Task: estimate the r²SCAN result for LiMnNp2O8 (space group Cmmm).
Answer: effective mass of electrons along the crystallographic b axis 1.5 m_0 and conduction-band effective mass along a 20 m_0

Task: estimate the r²SCAN+rVV10 result for Cs3TbBi2Te6 (space group C2/m).
Answer: conduction-band effective mass along a 0.30 m_0, effective mass of electrons along the crystallographic b axis 0.34 m_0 and out-of-plane (⊥ ab) electron effective mass m* 5.4 m_0

Task: estimate the r²SCAN+rVV10 result for C16H40Br6Mg4O5 (space group I-4).
Answer: ab-plane effective electron mass 0.81 m_0 and conduction-band effective mass along c 1.2 m_0

Task: estimate the r²SCAN+rVV10 result for Hg2CdSeS2 (space group Cmc2_1).
Answer: effective mass of electrons along the crystallographic b axis 0.046 m_0, conduction-band effective mass along c 0.048 m_0 and conduction-band effective mass along a 0.050 m_0

Task: estimate the r²SCAN+rVV10 result for TlMnNpSe3 (space group P2_1/m).
Answer: effective mass of electrons along the crystallographic b axis 2.2 m_0 and conduction-band effective mass along c 2.4 m_0

Q: What does r²SCAN+rVV10 give for AgGaTe2 (space group P21/c)?
A: The me* (5° from [100]) is 0.091 m_0, the electron mass 5° off the ab-plane normal is 0.11 m_0 and the effective mass of electrons along the crystallographic b axis is 0.14 m_0.

Q: What does r²SCAN give for Rb2CuV2O4(PO4)2 (space group P2_1/c)?
A: The conduction-band effective mass along a is 11 m_0.

Task: estimate the r²SCAN+rVV10 result for Rb2PmHoS4 (space group P2/m).
Answer: effective mass of electrons along the crystallographic b axis 0.49 m_0, me* (4° from [100]) 0.55 m_0 and electron mass 4° off the ab-plane normal 0.72 m_0

Task: estimate the r²SCAN result for Na3ZrV2Se6 (space group C2/m).
Answer: effective mass of electrons along the crystallographic b axis 22 m_0 and me* (4° from [100]) 32 m_0

Q: What does r²SCAN give for K3Sr2IrO6 (space group C2/m)?
A: The conduction-band effective mass along a is 3.2 m_0.

Q: What does r²SCAN give for Sr2La2O5 (space group Cmce)?
A: The conduction-band effective mass along c is 0.84 m_0, the effective mass of electrons along the crystallographic b axis is 1.2 m_0 and the conduction-band effective mass along a is 5.2 m_0.

Q: What does r²SCAN+rVV10 give for Ru(HF2)F3 (space group C2/c)?
A: The effective mass of electrons at an angle of 20° to [101] is 29 m_0.